We ran ωB97M-V//ωB97X-D3(BJ) on the gas-phase electron-impact dissociative ionization NCl$_{2}$ + e⁻ → Cl⁺ + NCl + 2e⁻ (remark: not checked against measurements) and found that its thermochemical onset at 0 K is 14.95 eV. We ran B2GP-PLYP-D3(BJ)//ωB97X-D3(BJ) on the gas-phase dissociative electron attachment e⁻ + SnH(NMe2)2 → Sn(NMe2)2 + H⁻ (remark: not checked against measurements) and found that its thermochemical onset at 0 K is 0.52 eV.